DFT results

[GGA-PBEsol] PtAu3, (110) thin film, roughly 8 Å in thickness, a {100} face of the cubic parent, outermost gold substituted with iron: density of states within about 0.2 eV of the Fermi energy = 1.091 states/eV per atom, DOS spin polarization near EF = -72.88 %, maximum local spin moment = 3.123 μB
[r²SCAN] Mg2InN (11-20) surface [R-3m], 6.4 Å slab: density of states within about 0.2 eV of the Fermi energy = 0.191 states/eV per atom
[GGA-PBEsol] Mg4Ag5Sn (110) surface [P4/mmm], 7.2 Å slab: density of states within about 0.2 eV of the Fermi energy = 0.423 states/eV per atom
[HSEsol+SOC] VNiGe (010) surface [P2_1/m], 6.1 Å slab: density of states within about 0.2 eV of the Fermi energy = 0.479 states/eV per atom
[GGA-PBEsol] L21 MnPd2In (110) surface, 8.9 Å slab: density of states within about 0.2 eV of the Fermi energy = 0.522 states/eV per atom, maximum local spin moment = 4.158 μB
[GGA-PBEsol] TiIrPt [P6_3/mmc]: density of states within about 0.2 eV of the Fermi energy = 0.611 states/eV per atom, modulus of rigidity (Hill average) = 102.4 GPa, VRH-averaged elastic modulus E = 272.3 GPa, stiffness matrix element C11 = 438.1 GPa, stiffness matrix element C12 = 238.9 GPa, stiffness matrix element C13 = 135.1 GPa
[r²SCAN+SOC] HfRu2Ge (110) surface [Fm-3m], 8.8 Å slab: density of states within about 0.2 eV of the Fermi energy = 0.459 states/eV per atom
[vdW-DF2] Au4Cu4Sn [I4/m]: density of states within about 0.2 eV of the Fermi energy = 0.296 states/eV per atom